Crystal, Space group, System, Method, Remark, Result
HgAlSc₂, #225, -, DFT (LDA), -, density of states within about 0.2 eV of the Fermi level 0.910 states/eV per atom; mean Fermi velocity 2.453 10⁵ m/s; shear modulus (Hill average) 30.63 GPa; Young's modulus (Hill average) 82.64 GPa; elastic constant C11 101.0 GPa; elastic constant C12 86.46 GPa
V₂Ta₂CN, #156, with the lattice vectors of Ta₂Nb₂CN, SOGGA, -, density of states within about 0.2 eV of the Fermi level 0.539 states/eV per atom
W2CGe, R3m, -, DFT-PBEsol, -, formation energy 0.12 eV per atom
CoTi₄Si, #97, -, DFT-PBEsol, -, bulk modulus 150 GPa
Ga₃CuAs₂Se₂, #115, under an applied pressure of 4.5 GPa, DFT-PBEsol, -, volume 20.9 Å³ per atom
Si5GeSn4, I-4m2, at 4 GPa, DFT-PBEsol, without LO-TO splitting, highest zone-center phonon 379 cm⁻¹
zircon VScO₄, -, -, DFT-PBEsol, -, highest zone-centre vibration of the computed cell 921.8 cm⁻¹
Ti₂ZrScP₂, #107, -, DFT-r2SCAN, -, elastic constant C33 283.6 GPa; elastic constant C44 97.24 GPa; Poisson's ratio (Hill average) 0.240; longitudinal speed of sound in a polycrystal 7.219 km/s; transverse speed of sound in a polycrystal 4.220 km/s; elastic Debye temperature 547.1 K
Ca₂SrBaSb₂O, #107, -, PBEsol0, -, volume 28.3 Å³ per atom
SnAg₂BaS₂Se₂, #5, -, DFT-r2SCAN, without LO-TO splitting, highest zone-center phonon 339 cm⁻¹
Cu₂AgI₄, #111, -2.4% (001) biaxial strain, GFN1-xTB (tight binding), -, "energy relative to the unstrained cell 3.394 meV/atom; mean in-plane stress, positive in tension -0.726 GPa"
Li₂KCsS₂, #99, -, DFT-PBEsol, -, hole mass (harmonic mean over directions) 1.047 m_e; shear modulus (Hill average) 13.49 GPa; Young's modulus (Hill average) 33.45 GPa; elastic constant C11 52.08 GPa; elastic constant C12 8.91 GPa
Al₂Mo₃Ti₂Ta, #5, -, DFT-r2SCAN, -, formation energy -0.27 eV per atom
Al₃P₂As, #156, +2.25% (0001) biaxial strain, PET-OMat-S (machine-learned potential), -, volume 22.5 Å³ per atom
RbMg₄SbBi₂, #123, -, r²SCAN+D3(BJ)-ATM, doubtful, mean electronic relative permittivity 8.754; long-wavelength refractive index (mean over directions) 2.959
Sn₂Li₂AgCsS₄, #8, -, MACE-MPA-0 (machine-learned potential), -, lowest optical phonon at the zone centre (negative if imaginary) 27.73 cm⁻¹
GaPO₂S₂, #1, -, EV93, -, hole mass (harmonic mean over directions) 1.413 m_e
In5GaN5As, P3m1, -, DFT-HSE06, doubtful: it includes the strain energy of another functional's geometry, formation energy 0.06 eV per atom
W₄Mo₅, #164, -, PET-MAD-S 1.6 (machine-learned potential), -, shear modulus (Hill average) 98.94 GPa; Young's modulus (Hill average) 256.7 GPa; elastic constant C11 342.9 GPa; elastic constant C12 144.7 GPa; elastic constant C13 144.9 GPa; elastic constant C33 343.1 GPa
V₄MoZr, #216, -, DFT-r2SCAN, -, "density of states within about 0.2 eV of the Fermi level 1.424 states/eV per atom; Drude plasma energy (mean over directions) 2.821 eV; resistivity times mean free path, ρλ (mean over directions) 12.17 10⁻¹⁶ Ω m²"
V₄SiS₈, #216, -, PET-OMat-S (machine-learned potential), -, bulk modulus 73 GPa
Au₂IrMg₃, #123, -, DFT-PBEsol, -, volume 16.3 Å³ per atom
TiCu₃LiTe₄, #215, -, WC, -, lowest optical phonon at the zone centre (negative if imaginary) 56.26 cm⁻¹
CdCsSb, #194, -, LC-ωPBE, -, calculated smallest direct gap 4.857 eV
Ba2GaSbO6, Fm-3m, -, PET-OMAD-S (machine-learned potential), -, bulk modulus 146 GPa
MoYO₄, #15, -, DFT-r2SCAN, doubtful: two programs disagree under PBEsol, largest spin moment on one atom 0.554 μB
SnCuO₂, #194, -, DFT-PBEsol, -, elastic Debye temperature 348.6 K
Sn₂GeSi, #156, -0.75% (112̄0) biaxial strain, HSE12s, -, calculated band gap 0.00 eV
ZnMg₄O₅, #139, -, DFT-PBEsol, -, calculated band gap 2.68 eV
W₂VTi, #65, -, DFT-PBEsol, -, lowest optical phonon at the zone centre (negative if imaginary) 81.84 cm⁻¹; electron-phonon coupling constant λ 0.659; electrons' mean free path at 300 K 4.441 nm
wurtzite CdSe, -, -0.5% (112̄0) biaxial strain, DFT-PBEsol, -, "energy relative to the unstrained cell 0.352 meV/atom; mean in-plane stress, positive in tension -0.333 GPa"
PbSiO4, I-4, -, DFT-r2SCAN, -, lowest optical phonon at the zone centre (negative if imaginary) 118.1 cm⁻¹